We ran DD-PBE0 on HSE06 geometries on sodium substituting for hafnium (NaHf) in monoclinic HfO2 [#14] (charge -2, spin 1/2, about C1 symmetry, nucleus: O with 2 Hf at 2.04 to 2.10 Å, 1 O at 2.15 Å and 1 Na at 2.36 Å, with the most spin) (remark: this charge is never the stable one) and found that its isotropic ¹⁷O hyperfine coupling a is -35.8 MHz, its axial ¹⁷O hyperfine coupling b (A∥ = a + 2b) is -109 MHz, its quadrupole coupling eQVzz/h of ¹⁷O is -11.8 MHz and its net spin on the atom (in its Voronoi cell) is 0.690 electrons.

We ran r2SCAN on HSE06 geometries on a silicon–oxygen divacancy (VSi–VO) in α-quartz SiO2 [#154] (charge -1, spin 1/2, about C1 symmetry, nucleus: O with 2 Si at 1.60 to 1.65 Å, 5.05 Å from the atom with the most spin) (remark: in a test radical the isotropic part was over 25% off the all-electron value) and found that its isotropic ¹⁷O hyperfine coupling a is -15.5 MHz and its axial ¹⁷O hyperfine coupling b (A∥ = a + 2b) is -4.20 MHz.